Calculated properties

Si dangling bond back-bonded to two Si and one O near the Al₂O₃/Si(001) interface (0.6 Å into the Si from interface 1, the upper (001) face of Si against Al2O3, total charge 0, reaction: Si-H + H′2 → Si-H′ + HH′) was studied in r2SCAN + harmonic transition-state theory (remark: one path at one site in one model; only H's modes are counted; no tunnelling; the same calculation in HSE06 missed its lab check), where its hydrogen-to-deuterium isotope effect on the forward reaction rate at 125 °C equals 2.3, its hydrogen-to-deuterium isotope effect on the forward reaction rate at 400 °C equals 2.1, its deuterium kinetic isotope effect (kH/kD) for the backward reaction at 125 °C equals 2.3 and its deuterium kinetic isotope effect (kH/kD) for the backward reaction at 400 °C equals 2.1.